Computed values

r2SCAN run on intermetallic YIr₃Cu₂ (space group P6/mmm, #191) finished: DOS at the Fermi level = 0.60 per eV per atom
r2SCAN+rVV10 run on Ba₂LaYSe₄ (barium lanthanum yttrium selenide) (space group P2/m, #10) finished: Y–Se nearest-neighbor distance = 2.93 Å, La–Se nearest-neighbor distance = 3.03 Å, Ba–Se nearest-neighbor distance = 3.20 Å
GW (G₀W₀@r2SCAN) run on SrP (strontium phosphide) (space group P6̄2m, #189) finished: computed bandgap energy = 1.54 eV
r2SCAN+U run on V2(PO4)(P2O7) (space group P-1) finished: E_f = -2.50 eV per atom
r2SCAN+U+rVV10 run on Cs₂CrCl₄F₂ (space group C2/m, #12) finished: E_VBM − E_VBM(opposite spin) = 0.02 eV, CBM offset between the two spin channels = 1.71 eV
r2SCAN run on intermetallic Ca₂Cu (space group Pnma, #62) finished: ε_2^inter(0.5 eV) = 76, ε_2^inter(0.75 eV) = 43, ε_2^inter(1 eV) = 34, ε_2^inter(1.25 eV) = 26, ε_2^inter(1.5 eV) = 18, ε_2^inter(2 eV) = 7.5
r2SCAN run on intermetallic La₁₂Ni₆Zn (space group Im3̄, #204) finished: ω_p = 2.20 eV, Fermi-surface rms average of v_F = 2.41 ×10⁵ m/s, ρλ = 26.4 ×10⁻¹⁶ Ω m²
r2SCAN run on Zr₃RuN (zirconium ruthenium nitride) (space group Cmcm, #63) finished: average partial charge on zirconium by Bader partitioning = 1.42 e, average partial charge on ruthenium by Bader partitioning = -2.33 e, average partial charge on nitrogen by Bader partitioning = -1.92 e